{"formula": "NiCuAl3", "sg": "P-3m1", "case": "(11-20) surface, t_film = 8.1 Å", "xc": "EAM (force field)", "E_surf [J/m²]": 1.09}
{"formula": "PtZnO2", "sg": "P4/nmm", "case": "sheet, 2 layers", "xc": "rev-vdW-DF2", "calculated band gap Eg [eV]": 0.70}
{"formula": "In2PAs", "sg": "I-42d", "case": "(110) surface, 4.2 Å film", "xc": "HSE06@PBE", "ionization potential (IP) [eV]": 5.58}
{"formula": "niobium diboride", "sg": "Cmmm", "xc": "DFT-PBEsol", "atomic volume [Å3/atom]": 9.1}
{"formula": "nickel monoaluminide", "case": "(110) slab, approximately 8 Å thick", "xc": "DFT-PBE", "vacuum work function [eV]": 4.73}
{"formula": "Li4NH", "sg": "I41/a", "case": "(001) surface, 7.4 Å film", "xc": "HSE06@PBE", "calculated direct band gap [eV]": 2.121}
{"formula": "InSe", "sg": "Pnnm", "case": "(010) surface, 16.7 Å film", "xc": "PET-MAD-S 1.6 (machine-learned potential)", "E_surf [J/m²]": 0.78}
{"formula": "Ag2CuSn", "sg": "P21/m", "case": "(010) surface, t_film = 6.9 Å", "xc": "PET-MAD-S 1.6 (machine-learned potential)", "E_surf [J/m²]": 0.82}